Task: estimate the DFT-PBEsol result for MoAg2 (Immm) (on the lattice of MoPt2).
Answer: N(E) within ~0.2 eV of E_F 1.055 states/eV per atom, avg. Fermi velocity v_F 3.042 10⁵ m/s, spin polarization near the Fermi level 8.55 % and maximum local spin moment 0.423 μB